First-principles data

- α-cristobalite SiO2(101) slab bearing 4.9 single silanols (≡Si-OH) per square nanometer of surface, band of the bend of OH bonded to Si (mixed with the Si-O stretch of OH bonded to Si; the higher in wavenumber of 2 such; one mode per cell) at the reacting site after the step O-HfCl3* + HCOOH → O-HfCl2(O2CH)* + HCl (earlier: HfCl4 binds at O-H and loses Cl as HCl), lateral cell size 1.6 nm²: r2SCAN+rVV10 (remark: such values missed their lab check in r2SCAN+rVV10; the product may have lower forms) harmonic vibrational frequency 1004 1/cm